DFT results

When CaSc2ZrO6 (P21/c) is calculated with HSE, the theoretical smallest direct gap is 4.910 eV.

When PbZnSe2 (P-6m2) is calculated with B3LYP (remark: doubtful: the step to a band edge, which was taken from another method's bands, may not hold here), the theoretical smallest direct gap is 1.154 eV.

When GaAl6BN8 (P-42m) is calculated with mBJ, the theoretical smallest direct gap is 4.668 eV.

When Cd$_4$SSe$_2$Te (P3m1) is calculated with HSE, the theoretical smallest direct gap is 0.630 eV.